We ran r2SCAN on As1 Mn2 P1 [P6̄m2, hexagonal] and found that its plasma frequency is 3.14 eV, its rms Fermi velocity is 3.66 ×10⁵ m/s, its resistivity times mean free path is 20.3 ×10⁻¹⁶ Ω m², its lowest plasma frequency is 3.10 eV, its highest plasma frequency is 3.16 eV and its resistivity times mean free path along best axis is 17.3 ×10⁻¹⁶ Ω m². We ran r2SCAN+rVV10 on Ag3 Se8 Sn4 [C2/m, monoclinic] and found that its plasma frequency is 3.64 eV, its rms Fermi velocity is 5.95 ×10⁵ m/s, its resistivity times mean free path is 22.7 ×10⁻¹⁶ Ω m², its lowest plasma frequency is 3.49 eV, its highest plasma frequency is 3.78 eV and its resistivity times mean free path along best axis is 21.3 ×10⁻¹⁶ Ω m².